{"compound": "oxygen vacancy with incorporated fluorine near the interface between amorphous HfO2 and the amorphous In3GaZn2O8 beneath it", "system": "2.0 Å into the amorphous HfO2 from interface 1", "method": "DFT-HSE06", "remark": "one site in one model; shallow levels aren't counted", "q for E_VBM ≤ EF ≤ E_CBM in a-In3GaZn2O8 [e]": 1}
{"compound": "Ge_In near the a-Al2O3/a-In3GaZn2O8 interface", "system": "2.3 Å into the amorphous In3GaZn2O8 from interface 1", "method": "TASK", "remark": "one site in one model; shallow levels aren't counted", "q for E_VBM ≤ EF ≤ E_CBM in a-In3GaZn2O8 [e]": 1}